When orthorhombic Mn₃Pd (#47) is calculated with r2SCAN, the shear modulus μ is 44 GPa and the tensile modulus is 115 GPa.
We ran r²SCAN+U on Ti9W2O24 (C222) and found that its ρ is 4.69 g/cm3 and its formation energy with respect to competing phases is 41 meV per atom.
When tetragonal Na₁₄Hg (#136) is calculated with r2SCAN, the formation energy per atom is 0.0 eV/atom.
We ran optB86b-vdW on monoclinic Ga₃Te₂S (#12) and found that its formation energy per atom is -0.4 eV/atom.
We ran HSE06 on tetragonal LiSr₄BiTe₃ (#129) and found that its calculated VBM–CBM gap is 0.8 eV.
We ran r²SCAN+rVV10 on orthorhombic Zr₃InN (#63) and found that its shear modulus μ is 81 GPa and its tensile modulus is 204 GPa.
When VSbO5 (P212121) is calculated with r2SCAN, the total magnetic moment per atom is 0.0 μB/atom.
When orthorhombic BiMg₂O₂(PO₄) (#63) is calculated with HSE06, the calculated smallest valence-to-conduction band separation at the same k-point is 5.11 eV.
When Ni on Cu's site in LiCuZnSiS4 (I-4) is calculated with r²SCAN, against HSE06's band edges, the depth of the donor charge transition level from the CBM is 2.66 eV, the energy of the defect's acceptor level (E_VBM = 0) is 2.65 eV, the min(ET − EV, EC − ET) for the deepest defect level is 0.93 eV, the acceptor-related emission peak energy is 2.40 eV and the classical capture barrier is 5.81 eV.
When trigonal Hg₃(BF₄)₂F₄ (#165) is calculated with HSE06+D3, the volume is 14 Å^3/atom.
When orthorhombic MoRe₂B (#63) (compare: mixture) is calculated with PBEsol, the DFT energy gap at the PBEsol level is 0.00 eV.
We ran HSE06 on chalcopyrite-type LiPN₂ and found that its calculated VBM–CBM gap is 5.1 eV.